Within r²SCAN, ScZr3Fe3RuSn4 [Pm] is found to have a net magnetic moment μ of 0.00 Bohr magnetons per atom.

Within r²SCAN+rVV10, the Sc-Pd-Bi compound Sc2Pd5Bi3 [Pm] is found to have a net magnetic moment μ of 0.00 Bohr magnetons per atom.

Within r²SCAN, NaGa3Si2N6 [P31m] is found to have a net magnetic moment μ of 0.00 Bohr magnetons per atom.

Within r²SCAN+rVV10, Ir2SiO7 [R-3m] is found to have a net magnetic moment μ of 0.00 Bohr magnetons per atom.

Within r²SCAN, the aluminum tungsten nitride Al2WN4 [P4122] is found to have a net magnetic moment μ of 0.00 Bohr magnetons per atom.

Within r²SCAN+rVV10, Zr(CO3)2 [P31c] is found to have a net magnetic moment μ of 0.00 Bohr magnetons per atom.

the rubidium copper vanadium oxide Rb2CuVO4 [C2/c] was studied in r²SCAN, where its net magnetic moment μ equals 0.00 Bohr magnetons per atom.

the V-Ga-Sn compound V2GaSn [I4/mcm] was studied in r²SCAN, where its net magnetic moment μ equals 0.00 Bohr magnetons per atom.

Within r²SCAN+U, the nickel iridium oxide NiIrO4 [P-421m] is found to have a net magnetic moment μ of 0.17 Bohr magnetons per atom.

Within r²SCAN, the Fe-Pd-Sn compound Fe2PdSn [P3m1] (remark: the magnetic order is undecided) is found to have a net magnetic moment μ of 1.38 Bohr magnetons per atom.

the dysprosium vanadium oxide DyV2O4 [I41md] was studied in r²SCAN+U (remark: 4f moments left out), where its net magnetic moment μ equals 0.00 Bohr magnetons per atom.

Within r²SCAN, SrAlSbO4 [P21/c] is found to have a net magnetic moment μ of 0.00 Bohr magnetons per atom.

FeCoAl3 [P4/mmm] was studied in r²SCAN, where its net magnetic moment μ equals 0.00 Bohr magnetons per atom.

ZnGaPO [P63mc] was studied in r²SCAN+rVV10, where its net magnetic moment μ equals 0.00 Bohr magnetons per atom.

Within r²SCAN, the silver scandium molybdenum oxide AgScMoO5 [Cccm] is found to have a net magnetic moment μ of 0.00 Bohr magnetons per atom.

CuIn2GeO6 [C2/c] was studied in r²SCAN+rVV10, where its net magnetic moment μ equals 0.00 Bohr magnetons per atom.

FeSeF7 [P21] was studied in r²SCAN+U+rVV10, where its net magnetic moment μ equals 0.00 Bohr magnetons per atom.

ScSbSe2 [P21/m] was studied in r²SCAN+rVV10, where its net magnetic moment μ equals 0.00 Bohr magnetons per atom.

Within r²SCAN+rVV10, the cobalt iron selenide CoFeSe3 [C2/m] is found to have a net magnetic moment μ of 0.00 Bohr magnetons per atom.

Within r²SCAN, ZrSi2N4 [Cmce] is found to have a net magnetic moment μ of 0.00 Bohr magnetons per atom.

Within r²SCAN+rVV10, Au2SbSe3 [Cm] is found to have a net magnetic moment μ of 0.00 Bohr magnetons per atom.

Within r²SCAN+rVV10, 1T-FeTe2 [P-3m1] is found to have a net magnetic moment μ of 0.00 Bohr magnetons per atom.

Within r²SCAN, the barium lead carbide Ba4PbC3 [C2/m] is found to have a net magnetic moment μ of 0.00 Bohr magnetons per atom.

Bi2SiS5 [P-1] was studied in r²SCAN+rVV10, where its net magnetic moment μ equals 0.00 Bohr magnetons per atom.

Within r²SCAN, the chromium vanadium sulfide Cr2V3S4 [Cm] is found to have a net magnetic moment μ of 0.00 Bohr magnetons per atom.

Within r²SCAN+rVV10, 11 Å tobermorite (Ca5Si6O17·5H2O) [Cm] is found to have a net magnetic moment μ of 0.00 Bohr magnetons per atom.

the tantalum gallium germanide TaGa2Ge2 [C2] was studied in r²SCAN, where its net magnetic moment μ equals 0.00 Bohr magnetons per atom.

Within PBEsol, the magnesium chromium silicide MgCrSi [P4/nmm] is found to have a net magnetic moment μ of 0.00 Bohr magnetons per atom.

Mo3O5(OH) [P21/c] was studied in r²SCAN, where its net magnetic moment μ equals 0.00 Bohr magnetons per atom.

ordered Sc0.75In0.25N [P-3m1] was studied in r²SCAN, where its net magnetic moment μ equals 0.00 Bohr magnetons per atom.

the potassium indium gallium oxide K2InGaO4 [I-4] was studied in r²SCAN, where its net magnetic moment μ equals 0.00 Bohr magnetons per atom.

Within r²SCAN, the tantalum chromium aluminum carbide TaCr2AlC2 [P63/mmc] is found to have a net magnetic moment μ of 0.65 Bohr magnetons per atom.